Computed values

Q: What does HSE06 ΔSCF on r2SCAN+rVV10 geometries give for a surface Hf atom (bonded to 5 F and O; 1.8 Å below the surface's top heavy atom) of amorphous HfO2 with a surface fluorine density of 6.7 nm⁻² (remark: its lab check passed, but had no case like this; one small patch, and a learned potential made the glass; the surface is metastable, as it has a lower form; less sure for a transition metal in a compound)?
A: The core-level Hf 4f7/2 binding-energy shift (relative to the substrate's own line) is 1.65 eV.